First-principles data

r2SCAN, for the best-conducting or the mean polarisation run on ZrTaN2 in #194 finished: lowest plasmon energy (best-conducting or mean polarization) = 16.48 eV
r2SCAN, for the best-conducting or the mean polarisation run on Rb4HgC16 in P-3m1 finished: lowest plasmon energy (best-conducting or mean polarization) = 2.11 eV
r2SCAN, for the best-conducting or the mean polarisation run on CaCo2B2 in #70 (remark: above a zero of ε1 at 0.30 eV that is too damped to count) finished: lowest plasmon energy (best-conducting or mean polarization) = 13.09 eV
r2SCAN, for the best-conducting or the mean polarisation run on SrGa3Ge in I4mm finished: lowest plasmon energy (best-conducting or mean polarization) = 13.19 eV
r2SCAN, for the best-conducting or the mean polarisation run on Sc2Ru6C in #225 finished: lowest plasmon energy (best-conducting or mean polarization) = 11.24 eV
r2SCAN+rVV10, for the best-conducting or the mean polarisation run on Y6B7F6 in #12 (remark: above a zero of ε1 at 0.70 eV that is too damped to count) finished: lowest plasmon energy (best-conducting or mean polarization) = 13.04 eV
r2SCAN, for the best-conducting or the mean polarisation run on RaBaCu4As4 in P4/mmm finished: lowest plasmon energy (best-conducting or mean polarization) = 13.04 eV
r2SCAN, for the best-conducting or the mean polarisation run on BaBiTe3 in #129 finished: lowest plasmon energy (best-conducting or mean polarization) = 13.15 eV
r2SCAN, for the best-conducting or the mean polarisation run on Sr2Mg3Zn in P63/mmc finished: lowest plasmon energy (best-conducting or mean polarization) = 9.96 eV
r2SCAN+rVV10, for the best-conducting or the mean polarisation run on CsCl-type CaTl in Pm-3m, wavelength: 633, thickness: 10 finished: lowest plasmon energy (best-conducting or mean polarization) = 10.61 eV
r2SCAN, for the best-conducting or the mean polarisation run on Pt4Zn3Ge3Si2 in #215 (remark: above a zero of ε1 at 2.83 eV that is too damped to count) finished: lowest plasmon energy (best-conducting or mean polarization) = 17.11 eV
PBEsol, for the best-conducting or the mean polarisation run on LiZnGa in #156, wavelength: 300, thickness: 10 finished: lowest plasmon energy (best-conducting or mean polarization) = 12.27 eV
r2SCAN, for the best-conducting or the mean polarisation run on Ba2Sb in #139 (remark: above a zero of ε1 at 0.69 eV that is too damped to count) finished: lowest plasmon energy (best-conducting or mean polarization) = 8.90 eV
r2SCAN+rVV10, for the best-conducting or the mean polarisation run on NaLiSn in #194 finished: lowest plasmon energy (best-conducting or mean polarization) = 2.90 eV
PBEsol, for the best-conducting or the mean polarisation run on Sc2Zr3S7 in #12, wavelength: 633, thickness: 200 (remark: above a zero of ε1 at 1.69 eV that is too damped to count) finished: lowest plasmon energy (best-conducting or mean polarization) = 19.51 eV
PBE, for the best-conducting or the mean polarisation run on YTe7 in #221, wavelength: 532, thickness: 10 finished: lowest plasmon energy (best-conducting or mean polarization) = 5.76 eV
r2SCAN+rVV10, for the best-conducting or the mean polarisation run on BaMgHg2 in #123 finished: lowest plasmon energy (best-conducting or mean polarization) = 7.31 eV
r2SCAN+rVV10, for the best-conducting or the mean polarisation run on BaMg2RhH8 in #164 finished: lowest plasmon energy (best-conducting or mean polarization) = 1.69 eV
r2SCAN+rVV10, for the best-conducting or the mean polarisation run on CaAc2Te3 in Immm finished: lowest plasmon energy (best-conducting or mean polarization) = 1.77 eV
r2SCAN, for the best-conducting or the mean polarisation run on Hf5Te4 in #87 (remark: above a zero of ε1 at 2.02 eV that is too damped to count) finished: lowest plasmon energy (best-conducting or mean polarization) = 18.92 eV
r2SCAN, for the best-conducting or the mean polarisation run on ZrSCl in #59 finished: lowest plasmon energy (best-conducting or mean polarization) = 2.45 eV
r2SCAN, for the best-conducting or the mean polarisation run on KCu2S2 in #58, wavelength: 633, thickness: 10 finished: lowest plasmon energy (best-conducting or mean polarization) = 2.06 eV
PBE, for the best-conducting or the mean polarisation run on Li3Hg in #194, wavelength: 300, thickness: 10 finished: lowest plasmon energy (best-conducting or mean polarization) = 6.91 eV
PBEsol, for the best-conducting or the mean polarisation run on LuIr2B2 in #139, wavelength: 633, thickness: 10 (remark: above a zero of ε1 at 2.86 eV that is too damped to count) finished: lowest plasmon energy (best-conducting or mean polarization) = 17.61 eV